Q: What does r²SCAN give for the Ti→Ru substitution at the coincident-site-lattice interface of C54 TiSi2(001) and cubic 3C-SiC(111) (Si-terminated) (substituting on the most open Ti site, one solute atom per 0.59 nm², matched at 3:7 surface cells, rotated by 10.7°, SiC strained by 1.6% and 1%, with a the shortest axis and c the longest) (remark: not checked against measurements; an idealized interface, with no sites tried inside the SiC)?
A: The segregation energy relative to a substitutional site in bulk TiSi2 (negative = favorable segregation) is 0.75 eV.